An O atom (neighbours Ga at 1.83 Å (which has 4 O), Ga at 1.88 Å (5 O), Ga at 2.03 Å (5 O)) in a-Ga2O3 (defect-free quenched configuration #5) was studied in HSE06 ΔSCF on r2SCAN geometries (remark: not checked against measurements; a learned potential made the glass), where its O 1s binding energy relative to the average for oxygen in the defect-free film equals -0.23 eV. Within HSE06 ΔSCF on r2SCAN geometries, a hydrogen–hafnium defect pair (H_i–Hf_Al) in rhombohedral LaAlO3 (charge 0, atom: O with 1 Al at 1.85 Å, 1 Hf at 2.02 Å and 4 La at 2.55 to 3.00 Å, 2.0 Å from the defect) (remark: such values missed their lab check) is found to have a ΔBE(O 1s) vs. defect-free bulk of 0.30 eV. An O atom (bonded to 1 O at 1.48 Å and 2 In at 2.07 to 2.44 Å; 2.8 Å from the defect's centre; 5.8 Å into the amorphous InGa3Zn2O8 from the other interface) at interstitial O (charge 0; 6.4 Å into the amorphous InGa3Zn2O8 from the interface) in a stack of amorphous Al2O3 on an amorphous InGa3Zn2O8 substrate was studied in HSE06 ΔSCF (remark: atoms' shifts narrowly missed their lab check; one small model of the interface; includes a wider rearrangement of the stack; atoms move off their sites), where its O 1s binding energy shift relative to the average inside the defect-free amorphous InGa3Zn2O8 equals 1.56 eV. An O atom (bonded to 2 Si at 1.60 to 1.61 Å with an angle of 162°; 4.4 Å from the defect's centre; 1.8 Å into the amorphous SiO2 from the interface) at a Si dangling bond (backed by three Si, a centre of the Pb family) (charge +1; 1.5 Å into the Si from the interface) in a stack of SiO2 on (111) silicon (model 2) was studied in PBEsol ΔSCF on HSE06 geometries (remark: atoms' shifts narrowly missed their lab check; one small model of the interface; a final state kept from drawing electrons into an empty level), where its O 1s core-level shift relative to the same atom in the defect-free structure equals 0.31 eV, its initial-state contribution to the O 1s core-level shift relative to the same atom without the defect equals 0.32 eV and its final-state relaxation contribution to the O 1s BE shift vs. the same atom with no defect equals -0.01 eV. An O atom (bonded to 2 Zn at 1.97 to 2.05 Å and 2 In at 2.15 to 2.30 Å; 2.7 Å from the defect's centre; 6.9 Å into the amorphous InGaZnO4 from the interface) at an O vacancy with added F (charge +1; 6.0 Å into the amorphous InGaZnO4 from the interface) in a stack of amorphous Al2O3 on an amorphous InGaZnO4 substrate was studied in HSE06 ΔSCF (remark: atoms' shifts narrowly missed their lab check; one small model of the interface; includes a wider rearrangement of the stack), where its O 1s core-level shift relative to the same atom in the defect-free structure equals 0.50 eV. Within HSE06 ΔSCF on r2SCAN+rVV10 geometries, an O atom (bonded to C and Si, and to Hf of the surface; one of 2 alike) of intact adsorbed Si(OEt)4 on fluorinated monoclinic HfO2(-111) with a surface F density of 18.3 × 10¹⁴ cm⁻² (adsorbed at a surface density of 0.76 × 10¹⁴ per cm²) (remark: not checked against measurements; the surface is metastable, as it has a lower form; a bond of the surface opens) is found to have an O 1s XPS chemical shift with respect to gaseous tetraethyl orthosilicate (O bonded to C and Si) of 2.50 eV. Within HSE06 ΔSCF on r2SCAN geometries, an O atom (of a hydroxyl; neighbours In at 2.18 Å (which has 6 O), In at 2.20 Å (5 O), In at 2.33 Å (6 O); H at 0.971 Å; 0.97 Å from the defect) at interstitial H (charge +1; as a hydroxyl; nearest metals In at 2.7 Å, In at 2.7 Å, In at 2.8 Å, Ga at 3.1 Å and In at 3.5 Å) in amorphous indium gallium oxide with an atomic In:Ga ratio of 3:1 (remark: a learned potential made the glass; without the cell's charged background, about 0.2 eV higher per unit of positive charge) is found to have an O 1s binding energy relative to the average for oxygen in the defect-free film of 2.10 eV. An O atom (in CH3O; bonded to C, and to In of the surface) of the adsorbed product of the step MeOH → OMe* + H* (MeOH dissociates at a bond to H) on bare InAs(110) (coverage 0.64 per nm²) was studied in PBEsol ΔSCF on r2SCAN+rVV10 geometries (remark: not checked against measurements; the product may have lower forms), where its O 1s CLS (ref. O bonded to H and C in MeOH gas) equals -4.58 eV.